Simulation summary

cubic diamond (C), (111) surface plane, H-passivated thin film, t = 16.4 Å by HSE -> conduction band minimum below the vacuum level 0.86 eV
Cd3SSeTe (space group Imm2), (100) surface, 8.9 Å film by GGA-PBE -> conduction band minimum below the vacuum level 4.29 eV
rhombohedral CdZnTe2(11-20) surface (space group R3m), thickness t = 6.8 Å by GGA-PBE -> conduction band minimum below the vacuum level 3.72 eV
GaSe, 2D sheet by r²SCAN -> conduction band minimum below the vacuum level 3.42 eV
monoclinic AgCuGeSe3(010) surface (space group Cm), thickness t = 4.1 Å by GGA-PBE -> conduction band minimum below the vacuum level 4.06 eV
wurtzite AlSb(10-10) surface (space group P63mc), thickness t = 15.1 Å by GGA-PBEsol -> conduction band minimum below the vacuum level 3.92 eV [expt.: AlSb (zincblende, F-43m): electron affinity 3.64 eV (298 K)]
rhombohedral In2PSb(11-20) surface (space group R3m), thickness t = 4.4 Å by revPBE+D3(BJ) -> conduction band minimum below the vacuum level 3.51 eV
GaAlN2 (space group Cm), (010) surface, 6.3 Å film by GGA-PBEsol -> conduction band minimum below the vacuum level 3.62 eV